Calculated properties

antiparallel bilayer of H-WTe2 on GaS with its upper layer shifted 5/12 of the cell's long diagonal from AbbA AcA stacking, letters read from the bottom, capitals for anions, all layers strained to one lattice, AbbA BaB stacking at 1/3
functional: r2SCAN+rVV10
remark: not checked against measurements
stacking energy relative to AbbA BaB: 9.68 meV per unit cell
interlayer gap Δz between the interfacial atomic planes: 3.470 angstrom
electrostatic potential difference (vacuum above minus vacuum below): -11.6 mV